DFT results

Calculations on the reaction O-Zr(NMe2)3* + O3 → O-Zr(NMe2)2(NMeCH2-OOOH)* (oxidant's insertion; following O-H* + Zr(NMe2)4 → O-Zr(NMe2)3* + HNMe2; the grafted Zr is bonded to one O and one OH of the surface) on silanol-terminated SiO<sub>2</sub>(101) in the α-cristobalite structure, α<sub>OH</sub> = 4.9 OH/nm² (single silanols only) (1.63 nm² cell) with HSE06-D3(BJ)//r²SCAN+rVV10 (remark: not checked against measurements; a higher saddle may lie on the way; a lower path may exist; a spin crossing wasn't calculated; an electron probably moves on adsorption; its electronic state is in doubt; one determinant describes ozone poorly; other bonds change too; the starting surface has a lower form; the surface has already gained unpaired spins) yield an activation barrier (from the adsorbed state) of 1.11 eV.

With HSE06-D3(BJ)//r²SCAN+rVV10, we obtain for the etch step (*Ge)3GeCl + HCl(g) → (*Ge)2GeCl2 + *GeH (HCl breaking the Ge-Ge back bond) on Ge(111), with one H on each top Ge atom (1.25 nm² cell) (remark: r2SCAN+rVV10 missed its lab check on barriers) an activation barrier (from the adsorbed state) of 2.19 eV, a transition-state energy (relative to the separated reactants) of 1.92 eV and a reverse barrier of 1.40 eV.

Calculations on the reaction SiH2Cl2(g) → SiHCl2* + H* (dissociative adsorption) at neighbouring atoms of two dimers in one row (bare Si and bare Si) on clean Si(001)-(2×1) (2.36 nm² cell) with HSE06-D3(BJ)//r²SCAN+rVV10 (remark: r2SCAN+rVV10 missed its lab check on barriers; the path was followed in a higher electronic state) yield an activation barrier (from the adsorbed state) of 0.45 eV and an overall barrier (largest rise from any state to a later one) of 0.45 eV.